{"compound": "Ta3GeC", "space_group": "#62", "system": "without spin polarization", "method": "PBE", "crystallographic density D_x [g cm⁻³]": 14.04, "E_coh per atom [eV/atom]": 7.63, "N(E_F) [per eV per atom]": 0.37}
{"compound": "NbVO2F4", "space_group": "#1", "method": "r²SCAN+rVV10", "volume [Å³/atom]": 13.6}